Relaxed structures from a DFT study of Ti on Ga's site at the threading edge (a-type) dislocation in GaN (P63mc)

They can include metastable forms and reference structures, such as a clean host or a free molecule. Learned potentials proposed many of the starting structures, and made any amorphous part.

The defect in the dipole's cell (Ga339N340Ti, charge +1), relaxed in r2SCAN:
680
Lattice="27.1075 0 -0.0001 1.6682 27.6389 -0.0003 0 0 10.3674" pbc="T T T"
Ga 19.434 0.199 0.003
Ga 16.034 0.36 0.004
Ga 12.645 0.547 0.001
Ga 9.262 0.704 -0.001
Ga 22.714 11.149 -0.001
Ga 19.643 11.187 0
Ga 21.189 13.916 0.002
Ga 18.18 14.081 0.003
Ga 19.735 16.779 0.013
Ga 16.779 17.065 0.006
Ga 13.78 17.258 0.002
Ga 18.459 19.804 0.026
Ga 15.43 19.988 0.009
Ga 12.337 20.118 0.002
Ga 17.342 22.652 0.013
Ga 14.091 22.808 0.003
Ga 10.847 22.899 -0.001
Ga 22.781 25.052 0.01
Ga 19.277 25.253 0.011
Ga 15.898 25.425 0.004
Ga 12.553 25.579 0
Ga 21.334 19.296 0.135
Ga 20.498 22.553 0.129
N 21.161 8.386 1.946
N 24.296 8.405 1.945
N 18.035 8.457 1.947
N 27.409 8.522 1.942
N 14.948 8.609 1.944
N 3.338 8.741 1.935
N 11.936 8.823 1.931
N 6.166 9.15 1.888
N 9.122 9.207 1.881
N 19.65 11.208 1.941
N 22.712 11.165 1.939
N 25.766 11.25 1.936
N 16.624 11.366 1.942
N 1.66 11.466 1.934
N 13.632 11.571 1.936
N 4.592 11.78 1.919
N 10.697 11.844 1.918
N 7.637 11.933 1.913
N 21.195 13.945 1.934
N 24.224 13.966 1.929
N 18.202 14.121 1.941
N 27.204 14.194 1.932
N 15.219 14.333 1.941
N 3.063 14.469 1.929
N 12.238 14.547 1.933
N 6.102 14.636 1.927
N 9.187 14.659 1.928
N 22.72 16.652 1.913
N 19.772 16.859 1.942
N 25.658 16.903 1.925
N 16.8 17.095 1.946
N 1.517 17.183 1.933
N 13.795 17.28 1.942
N 4.557 17.354 1.934
N 7.645 17.424 1.936
N 10.738 17.397 1.939
N 24.084 19.606 1.938
N 26.984 19.885 1.923
N 2.941 20.058 1.936
N 12.341 20.124 1.947
N 6.063 20.156 1.941
N 9.207 20.178 1.944
N 28.155 22.665 1.948
N 4.342 22.822 1.949
N 19.435 0.164 1.971
N 22.783 0.157 1.967
N 16.044 0.319 1.967
N 26.185 0.301 1.962
N 2.495 0.495 1.962
N 12.651 0.512 1.966
N 5.898 0.671 1.967
N 9.262 0.681 1.969
N 17.808 2.935 1.962
N 21.122 2.878 1.961
N 24.44 2.913 1.96
N 0.704 3.047 1.96
N 14.449 3.085 1.962
N 4.124 3.246 1.965
N 11.045 3.285 1.966
N 7.588 3.456 1.979
N 19.513 5.635 1.955
N 22.765 5.617 1.954
N 16.249 5.729 1.957
N 26.038 5.68 1.955
N 2.256 5.833 1.959
N 12.936 5.898 1.96
N 5.672 6.105 1.971
N 9.524 6.173 1.969
N 21.408 19.625 1.959
N 18.475 19.834 1.954
N 15.438 20.003 1.95
N 20.761 22.397 1.989
N 24.762 22.399 1.957
N 17.384 22.625 1.967
N 14.099 22.795 1.959
N 7.602 22.898 1.952
N 10.849 22.888 1.955
N 22.77 25.012 1.983
N 19.305 25.191 1.974
N 26.23 25.185 1.964
N 2.547 25.4 1.957
N 15.908 25.39 1.966
N 5.915 25.559 1.958
N 9.24 25.616 1.961
N 12.557 25.556 1.963
Ti 23.178 21.23 2.503
Ga 19.454 2.025 2.591
Ga 22.784 2.017 2.59
Ga 26.153 2.145 2.59
Ga 16.094 2.166 2.592
Ga 2.453 2.334 2.592
Ga 12.705 2.357 2.594
Ga 5.886 2.527 2.596
Ga 9.289 2.542 2.596
Ga 21.134 4.724 2.589
Ga 17.858 4.782 2.589
Ga 24.414 4.758 2.589
Ga 0.627 4.883 2.589
Ga 14.549 4.925 2.589
Ga 4.018 5.08 2.595
Ga 11.164 5.126 2.593
Ga 7.574 5.319 2.632
Ga 19.575 7.476 2.591
Ga 22.735 7.457 2.59
Ga 25.893 7.518 2.59
Ga 16.437 7.569 2.591
Ga 1.908 7.655 2.591
Ga 13.346 7.721 2.59
Ga 4.938 7.87 2.592
Ga 10.348 7.928 2.588
Ga 21.17 10.217 2.592
Ga 24.265 10.237 2.59
Ga 18.09 10.293 2.592
Ga 27.334 10.356 2.589
Ga 15.056 10.451 2.59
Ga 3.234 10.579 2.585
Ga 12.066 10.661 2.584
Ga 6.152 10.945 2.584
Ga 9.149 10.989 2.582
Ga 19.651 13.029 2.593
Ga 22.716 12.981 2.591
Ga 25.777 13.072 2.587
Ga 16.643 13.204 2.59
Ga 1.664 13.302 2.583
Ga 13.658 13.413 2.587
Ga 4.627 13.592 2.585
Ga 7.65 13.729 2.585
Ga 10.684 13.651 2.586
Ga 21.19 15.744 2.594
Ga 24.258 15.765 2.587
Ga 18.208 15.952 2.591
Ga 27.228 16.022 2.582
Ga 15.234 16.174 2.591
Ga 3.088 16.294 2.584
Ga 12.233 16.371 2.59
Ga 6.119 16.452 2.586
Ga 9.185 16.475 2.587
Ga 22.715 18.409 2.589
Ga 19.856 18.695 2.594
Ga 25.641 18.712 2.587
Ga 16.891 18.934 2.6
Ga 1.47 19.015 2.582
Ga 13.849 19.112 2.592
Ga 4.531 19.181 2.585
Ga 7.641 19.25 2.586
Ga 10.758 19.224 2.589
Ga 18.99 21.624 2.578
Ga 26.58 21.675 2.573
Ga 15.68 21.825 2.588
Ga 2.749 21.879 2.579
Ga 5.995 21.984 2.584
Ga 9.222 22.008 2.587
Ga 12.443 21.954 2.588
Ga 20.98 24.226 2.593
Ga 24.558 24.262 2.59
Ga 17.544 24.458 2.593
Ga 28.007 24.489 2.584
Ga 14.188 24.63 2.591
Ga 4.271 24.653 2.585
Ga 7.59 24.734 2.587
Ga 10.882 24.726 2.589
Ga 22.773 26.903 2.593
Ga 19.369 27.042 2.59
Ga 26.185 27.038 2.588
Ga 2.498 27.235 2.589
Ga 15.97 27.232 2.593
Ga 5.898 27.401 2.589
Ga 12.59 27.402 2.592
Ga 9.249 27.463 2.591
Ga 7.661 8.444 2.713
N 23.5 21.251 4.313
N 21.135 4.737 4.547
N 17.862 4.795 4.548
N 24.412 4.774 4.547
N 0.623 4.908 4.547
N 14.557 4.943 4.548
N 19.579 7.475 4.538
N 22.734 7.459 4.538
N 25.886 7.519 4.535
N 1.892 7.649 4.529
N 16.448 7.562 4.536
N 13.37 7.706 4.529
N 4.909 7.847 4.52
N 10.389 7.899 4.516
N 7.669 8.149 4.508
N 21.169 10.21 4.533
N 24.268 10.23 4.531
N 18.085 10.279 4.534
N 27.342 10.343 4.528
N 15.051 10.43 4.531
N 3.246 10.56 4.524
N 12.06 10.641 4.524
N 6.171 10.899 4.502
N 9.138 10.948 4.498
N 19.642 13.012 4.53
N 22.719 12.972 4.528
N 25.791 13.058 4.524
N 16.625 13.176 4.531
N 1.683 13.282 4.524
N 13.643 13.39 4.529
N 4.646 13.568 4.517
N 10.671 13.628 4.518
N 7.654 13.708 4.513
N 21.183 15.725 4.524
N 24.265 15.752 4.515
N 18.177 15.91 4.528
N 27.24 16.003 4.521
N 15.22 16.151 4.535
N 3.101 16.275 4.523
N 6.126 16.437 4.523
N 12.222 16.352 4.53
N 9.182 16.461 4.525
N 22.712 18.392 4.496
N 19.776 18.607 4.513
N 25.624 18.696 4.509
N 16.881 18.913 4.543
N 1.466 18.998 4.525
N 13.845 19.098 4.539
N 4.53 19.172 4.53
N 7.64 19.244 4.533
N 10.756 19.216 4.536
N 18.922 21.614 4.545
N 26.601 21.689 4.536
N 2.749 21.885 4.539
N 5.993 21.991 4.541
N 9.221 22.014 4.544
N 12.443 21.957 4.547
N 28.004 24.521 4.549
N 4.27 24.676 4.548
N 7.59 24.751 4.549
N 19.455 2.043 4.556
N 22.785 2.036 4.555
N 16.095 2.193 4.554
N 26.155 2.177 4.551
N 2.454 2.368 4.555
N 12.706 2.385 4.558
N 5.888 2.551 4.565
N 9.288 2.563 4.566
N 4.015 5.108 4.557
N 11.171 5.149 4.557
N 7.581 5.33 4.59
N 15.671 21.825 4.552
N 20.972 24.261 4.563
N 24.563 24.288 4.56
N 17.545 24.48 4.564
N 14.19 24.648 4.556
N 10.883 24.741 4.552
N 22.772 26.913 4.568
N 19.368 27.079 4.557
N 26.188 27.073 4.554
N 2.5 27.27 4.552
N 15.97 27.261 4.558
N 5.9 27.429 4.555
N 12.589 27.425 4.558
N 9.25 27.485 4.557
Ga 24.058 19.566 5.135
Ga 24.853 22.447 5.124
Ga 19.434 0.199 5.186
Ga 22.789 0.19 5.183
Ga 26.194 0.345 5.181
Ga 16.033 0.363 5.187
Ga 2.501 0.534 5.182
Ga 12.644 0.548 5.185
Ga 5.901 0.696 5.182
Ga 9.261 0.704 5.183
Ga 21.123 2.901 5.181
Ga 24.443 2.94 5.18
Ga 17.806 2.961 5.181
Ga 0.708 3.082 5.179
Ga 14.446 3.117 5.18
Ga 4.127 3.282 5.18
Ga 11.043 3.32 5.179
Ga 7.589 3.468 5.181
Ga 19.514 5.644 5.178
Ga 22.765 5.628 5.178
Ga 16.252 5.738 5.176
Ga 26.036 5.694 5.176
Ga 2.251 5.848 5.172
Ga 12.941 5.909 5.169
Ga 5.676 6.13 5.168
Ga 9.517 6.206 5.164
Ga 18.035 8.446 5.181
Ga 21.16 8.379 5.181
Ga 24.296 8.399 5.18
Ga 27.408 8.51 5.179
Ga 14.952 8.59 5.179
Ga 3.335 8.72 5.178
Ga 11.947 8.8 5.176
Ga 6.204 9.093 5.159
Ga 9.099 9.151 5.153
Ga 22.714 11.148 5.183
Ga 19.643 11.187 5.184
Ga 25.777 11.232 5.181
Ga 16.611 11.338 5.182
Ga 1.675 11.443 5.176
Ga 13.622 11.545 5.177
Ga 4.618 11.75 5.171
Ga 10.68 11.815 5.172
Ga 7.642 11.907 5.169
Ga 21.188 13.914 5.188
Ga 24.237 13.941 5.183
Ga 18.177 14.077 5.185
Ga 27.228 14.168 5.176
Ga 15.199 14.304 5.181
Ga 3.087 14.443 5.175
Ga 12.22 14.522 5.179
Ga 6.114 14.618 5.175
Ga 9.182 14.642 5.176
Ga 22.724 16.608 5.195
Ga 19.724 16.769 5.195
Ga 25.677 16.874 5.178
Ga 16.776 17.063 5.189
Ga 1.536 17.158 5.176
Ga 4.569 17.339 5.178
Ga 13.778 17.257 5.185
Ga 7.647 17.413 5.179
Ga 10.73 17.383 5.182
Ga 18.453 19.802 5.211
Ga 26.985 19.867 5.176
Ga 15.425 19.988 5.192
Ga 2.942 20.051 5.177
Ga 12.335 20.117 5.185
Ga 6.064 20.154 5.179
Ga 9.205 20.176 5.181
Ga 17.326 22.65 5.199
Ga 28.176 22.69 5.167
Ga 4.347 22.838 5.176
Ga 14.086 22.809 5.187
Ga 7.603 22.91 5.18
Ga 10.845 22.899 5.182
Ga 22.772 25.047 5.202
Ga 26.25 25.238 5.184
Ga 19.271 25.264 5.205
Ga 2.556 25.438 5.18
Ga 15.895 25.426 5.19
Ga 5.919 25.585 5.18
Ga 9.24 25.637 5.182
Ga 12.552 25.579 5.184
Ga 20.41 22.587 5.322
Ga 21.298 19.236 5.358
N 26.188 0.306 7.145
N 2.496 0.498 7.145
N 12.648 0.515 7.149
N 17.808 2.936 7.146
N 21.122 2.879 7.144
N 24.439 2.913 7.144
N 0.705 3.049 7.143
N 14.447 3.089 7.145
N 4.125 3.247 7.148
N 11.044 3.286 7.15
N 19.513 5.635 7.139
N 22.765 5.618 7.138
N 16.248 5.729 7.141
N 26.038 5.681 7.139
N 2.256 5.833 7.143
N 12.935 5.899 7.143
N 21.161 8.386 7.13
N 24.296 8.406 7.128
N 18.035 8.457 7.13
N 27.409 8.522 7.126
N 14.947 8.608 7.127
N 3.339 8.741 7.118
N 11.936 8.823 7.115
N 6.166 9.149 7.072
N 9.122 9.206 7.065
N 19.65 11.206 7.124
N 22.712 11.165 7.122
N 25.766 11.251 7.12
N 16.621 11.361 7.125
N 1.66 11.465 7.117
N 13.631 11.57 7.12
N 4.592 11.78 7.103
N 10.697 11.844 7.101
N 7.637 11.933 7.097
N 21.193 13.944 7.118
N 24.223 13.968 7.113
N 18.194 14.109 7.124
N 27.206 14.191 7.115
N 15.215 14.33 7.124
N 3.063 14.468 7.113
N 12.236 14.546 7.117
N 6.102 14.635 7.111
N 9.186 14.659 7.112
N 22.715 16.658 7.108
N 19.745 16.83 7.124
N 25.663 16.895 7.109
N 16.79 17.089 7.131
N 1.519 17.18 7.116
N 13.789 17.278 7.126
N 4.558 17.354 7.117
N 7.645 17.424 7.119
N 10.736 17.397 7.122
N 21.328 19.553 7.146
N 24.085 19.564 7.058
N 18.442 19.83 7.141
N 26.996 19.884 7.114
N 15.42 20.003 7.133
N 2.946 20.059 7.119
N 12.334 20.124 7.13
N 6.065 20.156 7.124
N 9.205 20.178 7.127
N 24.861 22.449 7.098
N 20.566 22.467 7.144
N 28.186 22.677 7.125
N 4.35 22.824 7.132
N 14.085 22.797 7.142
N 7.603 22.899 7.135
N 10.844 22.89 7.138
N 26.242 25.199 7.148
N 2.553 25.405 7.141
N 5.917 25.561 7.142
N 9.239 25.617 7.145
N 12.554 25.558 7.147
N 19.433 0.168 7.154
N 22.782 0.156 7.152
N 16.038 0.33 7.15
N 5.899 0.672 7.151
N 9.261 0.682 7.153
N 7.588 3.457 7.162
N 5.673 6.106 7.154
N 9.523 6.173 7.152
N 17.341 22.627 7.153
N 22.763 25.005 7.172
N 19.288 25.221 7.164
N 15.901 25.396 7.15
Ga 19.455 2.027 7.775
Ga 22.783 2.017 7.773
Ga 26.155 2.148 7.774
Ga 16.091 2.171 7.776
Ga 2.454 2.335 7.776
Ga 12.704 2.359 7.777
Ga 5.886 2.528 7.78
Ga 9.288 2.543 7.78
Ga 21.134 4.725 7.773
Ga 17.858 4.783 7.773
Ga 24.414 4.758 7.772
Ga 0.628 4.885 7.773
Ga 14.548 4.927 7.773
Ga 4.019 5.08 7.779
Ga 11.164 5.126 7.777
Ga 7.574 5.319 7.816
Ga 19.576 7.476 7.775
Ga 22.736 7.457 7.774
Ga 25.893 7.518 7.774
Ga 16.437 7.569 7.775
Ga 1.908 7.656 7.775
Ga 13.345 7.721 7.774
Ga 4.938 7.87 7.775
Ga 10.348 7.928 7.772
Ga 21.17 10.217 7.776
Ga 24.265 10.237 7.774
Ga 18.089 10.292 7.776
Ga 15.054 10.449 7.774
Ga 27.334 10.357 7.772
Ga 3.234 10.578 7.769
Ga 12.064 10.661 7.768
Ga 6.152 10.944 7.768
Ga 9.149 10.989 7.765
Ga 19.65 13.027 7.776
Ga 22.716 12.982 7.774
Ga 25.776 13.073 7.771
Ga 16.637 13.197 7.775
Ga 1.665 13.301 7.767
Ga 13.655 13.411 7.771
Ga 4.627 13.591 7.768
Ga 7.65 13.729 7.768
Ga 10.682 13.65 7.77
Ga 21.185 15.746 7.775
Ga 24.253 15.77 7.771
Ga 18.192 15.936 7.777
Ga 27.231 16.018 7.767
Ga 15.226 16.171 7.775
Ga 3.09 16.292 7.768
Ga 12.229 16.369 7.773
Ga 6.12 16.451 7.77
Ga 9.184 16.475 7.771
Ga 22.698 18.446 7.761
Ga 19.809 18.664 7.785
Ga 25.639 18.707 7.758
Ga 16.869 18.93 7.782
Ga 1.478 19.011 7.767
Ga 13.839 19.11 7.777
Ga 4.534 19.18 7.768
Ga 7.641 19.249 7.77
Ga 10.754 19.224 7.773
Ga 18.944 21.625 7.77
Ga 26.645 21.688 7.758
Ga 15.66 21.827 7.773
Ga 2.765 21.88 7.764
Ga 5.999 21.985 7.768
Ga 9.22 22.009 7.77
Ga 12.436 21.954 7.773
Ga 20.958 24.215 7.78
Ga 24.571 24.275 7.767
Ga 17.539 24.46 7.771
Ga 28.015 24.499 7.768
Ga 14.185 24.632 7.774
Ga 4.274 24.655 7.769
Ga 7.59 24.735 7.771
Ga 10.881 24.727 7.773
Ga 22.769 26.9 7.775
Ga 26.189 27.046 7.773
Ga 19.363 27.056 7.777
Ga 2.501 27.239 7.773
Ga 15.967 27.236 7.776
Ga 5.899 27.403 7.773
Ga 12.589 27.404 7.775
Ga 9.249 27.464 7.775
Ga 7.66 8.443 7.897
Ga 23.625 21.209 7.876
N 19.455 2.043 9.74
N 22.785 2.037 9.738
N 16.095 2.192 9.739
N 26.155 2.178 9.735
N 2.454 2.369 9.739
N 12.706 2.385 9.742
N 5.888 2.551 9.749
N 9.288 2.563 9.75
N 21.135 4.737 9.731
N 17.862 4.795 9.732
N 24.412 4.775 9.73
N 0.623 4.908 9.731
N 14.557 4.943 9.732
N 4.015 5.108 9.74
N 11.171 5.149 9.74
N 19.579 7.475 9.722
N 22.734 7.459 9.721
N 25.886 7.519 9.719
N 1.892 7.649 9.713
N 16.448 7.563 9.719
N 13.37 7.706 9.713
N 4.909 7.847 9.704
N 10.389 7.899 9.7
N 7.669 8.149 9.691
N 21.169 10.21 9.717
N 24.268 10.23 9.715
N 18.086 10.28 9.717
N 27.342 10.342 9.712
N 15.052 10.43 9.715
N 3.246 10.56 9.708
N 12.061 10.641 9.708
N 6.171 10.899 9.686
N 9.138 10.949 9.682
N 19.642 13.013 9.714
N 22.719 12.972 9.711
N 25.791 13.058 9.708
N 16.627 13.178 9.716
N 1.684 13.282 9.708
N 13.644 13.39 9.713
N 4.646 13.568 9.701
N 10.671 13.629 9.702
N 7.654 13.708 9.697
N 21.183 15.726 9.706
N 24.269 15.751 9.7
N 18.183 15.915 9.716
N 27.242 16.003 9.705
N 15.222 16.152 9.719
N 3.102 16.275 9.707
N 6.126 16.437 9.707
N 12.223 16.353 9.714
N 9.183 16.461 9.709
N 22.732 18.398 9.68
N 19.793 18.618 9.717
N 25.625 18.699 9.694
N 16.886 18.914 9.728
N 1.47 18.998 9.709
N 13.847 19.098 9.724
N 4.531 19.172 9.714
N 7.641 19.244 9.717
N 10.757 19.216 9.72
N 23.432 21.281 9.74
N 26.601 21.697 9.725
N 15.679 21.826 9.74
N 2.75 21.887 9.725
N 5.994 21.992 9.726
N 9.223 22.014 9.728
N 12.446 21.957 9.732
N 24.57 24.298 9.741
N 17.547 24.48 9.744
N 28.006 24.522 9.733
N 14.191 24.648 9.74
N 4.271 24.676 9.732
N 10.884 24.741 9.736
N 7.591 24.751 9.733
N 22.772 26.918 9.749
N 19.37 27.076 9.746
N 26.19 27.077 9.739
N 2.5 27.271 9.736
N 15.97 27.26 9.742
N 5.9 27.429 9.739
N 12.59 27.425 9.742
N 9.25 27.485 9.741
N 7.582 5.33 9.774
N 18.948 21.62 9.755
N 20.979 24.256 9.756
Ga 9.517 6.206 10.348
Ga 6.205 9.093 10.343
Ga 9.099 9.151 10.337
Ga 22.79 0.192 10.366
Ga 26.195 0.346 10.366
Ga 2.501 0.534 10.366
Ga 5.901 0.696 10.366
Ga 21.123 2.901 10.365
Ga 24.444 2.941 10.363
Ga 17.806 2.961 10.365
Ga 0.708 3.083 10.363
Ga 14.447 3.116 10.364
Ga 4.127 3.282 10.364
Ga 11.043 3.32 10.363
Ga 7.589 3.468 10.365
Ga 19.514 5.644 10.362
Ga 22.765 5.628 10.362
Ga 16.252 5.738 10.359
Ga 26.036 5.694 10.359
Ga 2.252 5.848 10.356
Ga 12.942 5.908 10.353
Ga 5.676 6.13 10.352
Ga 18.036 8.447 10.365
Ga 21.16 8.38 10.365
Ga 24.296 8.399 10.364
Ga 27.408 8.51 10.363
Ga 14.953 8.591 10.363
Ga 3.335 8.72 10.362
Ga 11.947 8.8 10.36
Ga 25.778 11.232 10.364
Ga 16.612 11.339 10.366
Ga 1.676 11.443 10.36
Ga 13.622 11.546 10.361
Ga 4.618 11.75 10.355
Ga 10.68 11.815 10.356
Ga 7.642 11.907 10.353
Ga 24.238 13.942 10.366
Ga 27.228 14.168 10.36
Ga 15.2 14.305 10.366
Ga 3.088 14.443 10.359
Ga 12.22 14.522 10.363
Ga 6.115 14.618 10.359
Ga 9.182 14.642 10.36
Ga 22.725 16.613 10.362
Ga 25.679 16.876 10.359
Ga 1.537 17.158 10.36
Ga 4.569 17.339 10.362
Ga 7.648 17.413 10.363
Ga 10.731 17.383 10.366
Ga 24.07 19.567 10.354
Ga 26.989 19.872 10.353
Ga 2.944 20.052 10.361
Ga 6.065 20.154 10.363
Ga 9.206 20.176 10.366
Ga 24.838 22.463 10.357
Ga 28.175 22.691 10.36
Ga 4.348 22.839 10.362
Ga 7.604 22.91 10.364
Ga 26.249 25.24 10.364
Ga 2.556 25.438 10.364
Ga 5.92 25.585 10.364
Ga 9.24 25.637 10.366
